DFT results

When monoclinic CuHS (P2_1) is calculated with HSE06, the calculated band gap is 2.77 eV.